Calculated properties

According to r²SCAN, an O atom (bonded to 2 Ga and 1 Zn; 3.18 Å from the defect) at an O vacancy with one H 4.4 Å away (charge +1; as H on metal; the missing O was bonded to 2 Ga and 1 Zn; the metals nearest to the vacant site are Ga at 1.8 Å, Ga at 2.0 Å, Zn at 2.7 Å, Zn at 2.9 Å and Zn at 3.2 Å) in a-InGaZnO4 cooled at a rate of 3 × 10¹² K/s (remark: not checked against measurements; a learned potential made the glass; without the cell's charged background, about 0.2 eV higher per unit of positive charge; with the core hole its sign may differ) has an initial-state O 1s binding-energy shift (relative to its element's mean in the defect-free film) of 0.00 eV and an initial-state O 1s binding-energy shift (relative to the same atom without the defect) of -0.02 eV.